Computed values

## In2AlGaS3Se (Pm, No. 6)
DFT-PBEsol results
calculated band gap: 1.14 eV

## ZnHfO3 (R3c, No. 161)
DFT-PBE results
calculated band gap: 3.68 eV

## AuCu2Al (Pmmm, No. 47), (110) face, t_film = 4.4 Å
MACE-MPA-0 (machine-learned potential) results
surface energy: 0.79 J/m²

## Cu2Sb-type MnAlGe (P4/nmm), (100) surface, 7.8 Å film
vdW-DF2 results
net moment: 0.82 μB per atom